Calculated properties

formula & space group & case & theory & remark & result & observed \\
\hline
Bi2HgO4 (bismuth mercury oxide) & P-1, #2 & - & HSE06 & - & computed direct band gap 3.43 eV & - \\
Mg5S6 (magnesium sulfide) & R-3m, #166 & - & HSE06 & - & volume per atom 18.2 Å³ per atom & - \\
GeSiSe3 & P21/c, #14 & - & r²SCAN & - & electronic dielectric permittivity εel (r2SCAN meta-GGA) 7.68 & - \\
RaCu2ThS4 & P21 & - & r²SCAN & - & magnetic moment 0.00 μ_B/atom & - \\
VMoO3 (vanadium molybdenum oxide) & R-3, #148 & - & r²SCAN+U & - & magnetic moment 0.00 μ_B/atom & - \\
AgCd2AlS4 & I-42m & - & r²SCAN & - & hydrogenic donor binding energy 42.5 meV; donor Bohr radius 19.9 Å; static dielectric constant for point-charge screening 8.5 & - \\
Hf5Sc17CsSe24S12 & P1, #1 & - & r²SCAN+rVV10 & - & percentage of total facet area from the dominant form in the equilibrium morphology 25 % & - \\
Co18Ge17B & Cm & - & r²SCAN & - & D_calc 8.02 g cm⁻³; ΔE vs. competing phases 81 meV per atom; cohesive energy per atom 4.38 eV/atom; density of states at the Fermi level 0.27 per eV per atom & - \\
Ge15Se2 & P-3m1, #164 & - & HSE06 & - & computed energy band gap 0.71 eV & - \\
CaScMg7Sn intermetallic & Cmcm, #63 & - & r²SCAN & - & modulus of rigidity 24 GPa; modulus of elasticity in tension 61 GPa & - \\
ordered Na1.5Li1.5Sb & P3m1, #156 & hydrogen at an interstitial site (H_{i}) & the study of a defect in HSE06 (with r²SCAN+rVV10's lattice and size correction) & - & donor level below the CBM (HSE06) 0.97 eV; EA − E_VBM of the defect (HSE06) 0.48 eV; ionisation energy of the defect's deepest level with respect to the nearer band edge (HSE06) 0.48 eV; HSE06 formation energy of H_i⁺ at the VBM (H2 gas reference) 0.92 eV & - \\
LuZnBePO4F4 & I-4m2, #119 & - & r²SCAN & - & ΔHf -3.11 eV/atom & - \\
Ti2Si & Fddd & - & r²SCAN & - & bulk modulus 144 GPa & - \\
ScFeSi (scandium iron silicide) & Pnma, #62 & - & r²SCAN & - & magnetic moment 0.00 μ_B/atom & - \\
YPaSb2 (yttrium protactinium antimonide) & P4/nmm, #129 & - & r²SCAN & the magnetic order is undecided & magnetic moment 0.00 μ_B/atom & - \\
Co2O3 (cobalt oxide) & Fddd, #70 & - & r²SCAN+U & - & D_calc 6.00 g cm⁻³ & Co2O3 (phase not stated): density = 5.18 g/cm³ (288 to 298 K) \\